Simulation summary

CeTi2O6 (P-31m), (11-20) surface, 7.6 Å film by DFT-HSE06 → theoretical band gap 3.46 eV; vs observed: bulk CeTi2O6 (C2/m): band gap 2.7 eV
NaLiMnI₄ (I4̄, no. 82) by TASK → orientationally averaged effective hole mass (harmonic average) 1.456 m₀, largest local magnetic moment (spin contribution) 4.568 μB
CdSnS₂ (P6₃mc, no. 186), (112̄0)-oriented surface, 10.2 Å film by DFT-HSE06 → theoretical band gap 2.16 eV
Y5Ir2In4 (Pbam), neutral In-on-Ir antisite, 44-atom cell, from the pure elements by PET-OMAD-S (machine-learned potential) → defect formation energy 0.99 eV
TiSi₂ (P3₂12, no. 153), Al on the Ti site, 1 in 9 by SCAN+rVV10 (remark: doubtful: the average over energy may be far from the value at the Fermi level itself, and can even change the other way) → electronic density of states near the Fermi level (within about 0.4 eV) 0.375 states/eV per atom
Ti₅TaC₅ (P1̄, no. 2), neutral Ta self-interstitial, 33-atom cell, from the pure elements by DFT-HSE06 (remark: doubtful: it includes the strain energy of another functional's geometry) → defect formation energy 5.14 eV
fcc Ir, (311)-oriented surface, 10.4 Å film by DFT-r2SCAN → electronic density of states near the Fermi level (within about 0.2 eV) 1.083 states/eV per atom
Mo₂CrMn₃ (R3̄m, no. 166), neutral Mo on the Mn site, 24-atom cell, from the pure elements by DFT-r2SCAN → defect formation energy 0.63 eV
TaS₂ (R3̄m, no. 166) by HSE06+D3(BJ) → theoretical band gap 0.00 eV
HfTiFeIr (F4̄3m, no. 216) by MACE-MPA-0 (machine-learned potential) → arithmetic mean of the Voigt and Reuss shear moduli 65.48 GPa, VRH Young's modulus 174.4 GPa, C11 250.5 GPa, C12 134.5 GPa, C44 70.99 GPa, Poisson's ratio ν_H in the Hill approximation 0.332
TaRh (Pmma), Zr substituting for Ta (site 1 of 2), 1 in 12 by DFT-r2SCAN → a-axis lattice constant 13.71 Å, b 2.870 Å, c lattice constant 4.812 Å, average bond length at the dopant site (12 nearest neighbors) 2.848 Å, change in average atomic volume 0.942 %
cubic Laves phase TiCo₂, Ge on the Ti site, 1 in 8 by MS-PBEl → electronic density of states near the Fermi level (within about 0.4 eV) 0.865 states/eV per atom, electron spin polarization in an energy window around E_F -20.02 %, total spin moment m_s of the cell 15.13 μB, largest local magnetic moment (spin contribution) 1.233 μB
Ag₄Cu₅ (Cm, no. 8) by DFT-r2SCAN → a-axis lattice constant 4.017 Å, b 4.014 Å, c lattice constant 15.82 Å
Nb₃VGa₂C₂ (P3m1, no. 156), (112̄0)-oriented surface, 4.6 Å film by r2SCAN+D3(BJ) → electronic density of states near the Fermi level (within about 0.2 eV) 0.495 states/eV per atom
HgZn₃S₄ (R3m, no. 160), neutral Zn on the Hg site (site 1 of 2), 48-atom cell, from the pure elements by vdW-DF3-opt2 (remark: doubtful: it includes the strain energy of another functional's geometry) → defect formation energy -1.63 eV
CsAuTe₂Se (C2/c, no. 15), (010)-oriented surface, 13.2 Å film by DFT (LDA) (remark: doubtful: it includes the strain energy of another functional's geometry) → specific surface energy 0.17 J/m^2
Mg₃Zn₂Sn (P4/mmm, no. 123), (110)-oriented surface, 7.0 Å film by r2SCAN+SOC → electronic density of states near the Fermi level (within about 0.2 eV) 0.349 states/eV per atom
TaCrAlC (P6̄m2, no. 187) by DFT-HSE06 → electronic density of states near the Fermi level (within about 0.4 eV) 0.271 states/eV per atom, electron spin polarization in an energy window around E_F 25.45 %, largest local magnetic moment (spin contribution) 2.067 μB
In₂GaTeSe₂, neutral In vacancy (site 1 of 4) in a sheet, 36-atom cell by DFT-r2SCAN (remark: doubtful) → work function 5.38 eV
Ti5CrN6 (C2/m) by DFT-PBEsol (remark: not the ground state; without LO-TO splitting) → maximum zone-center phonon frequency (no LO-TO splitting) 619 cm⁻¹
Sr₂Zn₃Al (P6̄m2, no. 187) by DFT-r2SCAN → volume per atom 25.5 Å^3/atom
ScPdAuAg (I4̄m2, no. 119), neutral H interstitial, 32-atom cell, from the pure elements by optB88-vdW (remark: doubtful: it includes the strain energy of another functional's geometry) → defect formation energy 0.26 eV
Y2MnAuC (P4/mmm), B substituting for C, 1 in 6 by DFT-r2SCAN → a-axis lattice constant 4.968 Å, c lattice constant 3.923 Å, average bond length at the dopant site (2 nearest neighbors) 2.016 Å, change in average atomic volume 1.161 %
Sc₄Sb₃Se (Pmm2, no. 25), neutral Se vacancy, 32-atom cell, from the pure elements by r2SCAN+SOC (remark: doubtful: it includes the strain energy of another functional's geometry) → defect formation energy 5.00 eV
Zr₄C₃P (P6₃/mmc, no. 194) by DFT-PBEsol → electronic density of states near the Fermi level (within about 0.4 eV) 0.236 states/eV per atom
K₂TlFeO₄ (I4̄, no. 82) by DFT-r2SCAN (remark: not the ground state) → a-axis lattice constant 5.972 Å, c lattice constant 7.729 Å
rutile SnO₂, Mg on the Sn site, 1 in 8 by MACE-MPA-0 (machine-learned potential) → substitution energy 1.30 eV
Sr3PtAl2InSn2 (Amm2) by MACE-MPA-0 (machine-learned potential) → volume per atom 26.6 Å^3/atom
AgIn3As2S2 (P-4m2), Se substituting for As, 1 in 8 by TM → theoretical energy separation between the highest filled and lowest empty states 0.000 eV
LaTaO₄ (Cmc2₁, no. 36) by DFT-HSE06 → ΔE_f -3.40 eV atom⁻¹
Mg7TiH16 (Fm-3m) by r2SCAN+SOC → electronic density of states near the Fermi level (within about 0.4 eV) 0.054 states/eV per atom, largest local magnetic moment (spin contribution) 1.175 μB, max. abs. orbital moment on a single atom 0.010 μB
TiNiAl₅ (P4/mmm, no. 123), Zn on the Ni site, 1 in 4 by PBEsol+DMFT → largest persistent d-electron local moment in the paramagnet 0.196 μB, largest instantaneous d-shell magnetic moment 1.668 μB